DFT results

Within PET-OMat-S (machine-learned potential), Ti3VO8 (#21) ((100) in-plane biaxial strain of -0.75%) is found to have an E_strained − E_unstrained of 0.842 meV/atom and an avg. in-plane stress (+ = tension) of -1.520 GPa.
Ni3CuAl6 (P3m1) (+1.5% shear strain between [1-100] and [0001]) was studied in SevenNet-0 (machine-learned potential), where its E_strained − E_unstrained equals 0.336 meV/atom and its shear stress equals 0.510 GPa.
Within PBEsol, Tl2SeCl4Br2 (#139) (ε_biax = +3% in the (001) plane, all other strains zero) is found to have an E_strained − E_unstrained of 5.316 meV/atom and an avg. in-plane stress (+ = tension) of 1.054 GPa.
ThCu2Sb2 (P-3m1) (+2.25% biaxial strain in the (0001) plane, other dimensions held) was studied in SevenNet-l3i5 (machine-learned potential), where its E_strained − E_unstrained equals 9.884 meV/atom and its avg. in-plane stress (+ = tension) equals 2.820 GPa.